| formula | symmetry | system | method | calculated minimum direct band gap [eV] | measured |
|---|---|---|---|---|---|
| sodium plumbite (Na$_{2}$PbO$_{2}$) | #19 | (010) surface plane, 6.8 Å thick | DFT (r2SCAN) | 1.761 | - |
| calcium chloride (CaCl$_{2}$) | - | thin (001)-oriented layer, thickness of about 10 Å, with substitution of the outermost Ca by Mg | HSE06@PBE | 6.420 | - |
| GaAl$_{2}$P$_{3}$(010) surface | #44 | 17.5 Å thick | DFT (LDA) | 1.571 | - |
| MgHf$_{2}$O$_{5}$(001) surface | #63 | 10.4 Å thick | DFT (PBEsol) | 3.833 | - |
| cadmium telluride (CdTe) | - | (110) surface plane, 9.1 Å thick | HSE06@PBE | 2.138 | bulk CdTe (F-43m): band gap 1.4 eV (298 K, direct) |
| γ-indium monoselenide | - | nanosheet, 2L | r²SCAN+D3(BJ) | 1.477 | bulk InSe (rhombohedral, R3m): smallest direct gap 1.35 eV |
| C$_{2}$Si | #156 | - | DFT (PBE) | 2.847 | - |
| ordered In$_{0.5}$Ga$_{0.5}$As | #156 | - | hybrid DFT (HSE06) | 0.449 | In0.5Ga0.5As (alloy, F-43m): band gap 0.81 eV |